First-principles data

## CaMg2PAs (P3m1), As_i^× center, 30 atoms per supercell, pure elements as reference
BEEF-vdW results
remark: doubtful: it includes the strain energy of another functional's geometry
formation enthalpy: 3.2 eV

## BaSr3SnS5 (Cm)
GGA-PBEsol results
onset energy of strong light absorption (abs. coeff. 10/μm): 1.605 eV
real refractive index (193 nm): 1.960
extinction coefficient at 193 nm: 1.496

## Ti2Pd, (101) film, about 12 Å thick, with Hf for the outermost Ti
GGA-PBEsol results
density of states N(E) averaged over approximately E_F ± 0.2 eV: 0.888 states/eV per atom

## Co2In2SnSb (Cm)
r²SCAN results
density of states N(E) averaged over approximately E_F ± 0.4 eV: 0.670 states/eV per atom

## Cd2OSe (Pnma), (100) surface plane, film thickness 9.0 Å
GGA-PBEsol results
vacuum work function: 4.8 eV

## Mn3CoAl4 (P4/mmm), Cd_Al center (12-fold site), site fraction 1/16
r2SCAN+rVV10 results
density of states N(E) averaged over approximately E_F ± 0.4 eV: 0.477 states/eV per atom
spin polarization near the Fermi level: -31.93 %
total magnetization of the cell: 32.58 μ_B
maximum atom-resolved spin moment: 3.030 μ_B

## Mn4Co3Ni (I4/mmm), (100) surface plane, film thickness 6.0 Å
GGA-PBEsol results
net magnetic moment μ: 2.0 Bohr magnetons per atom

## VPt8 (I4/mmm)
GGA-PBEsol results
density of states N(E) averaged over approximately E_F ± 0.4 eV: 1.015 states/eV per atom